Calculated properties

hexagonal GaN in P6<sub>3</sub>mc, no. 186, brittle cleavage along a (10-10) sheet of B solutes occupying Ga lattice sites, wurtzite structure, 1.51 B per nm² or 1 per 4 primitive cells of the plane, neutral cell, cut between atomic planes 1.84 Å apart, with Ga and N outermost on both sides by PBEsol on rescaled r2SCAN geometries (remark: not checked against measurements) => change in the rigid work of separation per B atom (from the pure crystal's) 0.33 eV, peak traction (in rigid separation, estimated at r2SCAN's peak opening) 37.1 GPa, relative change in the peak traction (from the pure crystal's, estimated at r2SCAN's peak opening) 3.0 %